{"compound": "unsupported 6-cation-layer slab model of the rutile (P42/mnm) GeO₂ (110) surface", "system": "2×1 cell, bare, doped with 2 Al for Ge and 1 O vacancy per 36 Å² cell, dopants in the second cation layer", "method": "r2SCAN on r2SCAN+rVV10 geometries", "remark": "not checked against measurements", "solution energy (taking up corundum and giving off rutile GeO2) [eV per Al]": 0.565, "change in vacuum-level offset upon doping (face nearer the dopants minus far face) [eV]": -2.19}
{"compound": "substrate-free ZrO₂ film 6 cation layers thick, cut parallel to the (1̄11) plane of the monoclinic P21/c crystal", "system": "with 2 H2O taken up on each face, doped with 1 Al for Zr and 1 interstitial H per 44 Å² cell, dopants in the middle layers", "method": "PBEsol on r2SCAN+rVV10 geometries", "remark": "not checked against measurements", "energy to incorporate Al from α-Al₂O₃ and H₂O while expelling monoclinic ZrO₂ [eV per Al]": 1.006}